Calculated properties

crystal	space group	functional	calculated band-gap energy [eV]
Hf2SrRaO6	Pmma, No. 51	HSE	5.35
potassium germanide (KGe)	C2/c, No. 15	HSE	1.44
La2SrH8	I4/mmm, No. 139	HSE	1.01
Zn2Rh2Sr	I4/mmm, No. 139	r²SCAN	0.00